Computed values

crystal; space group; method; average volume per atom [Å³ per atom]
LaRh2CoGa4 intermetallic; R-3m, No. 166; DFT-PBEsol; 16.4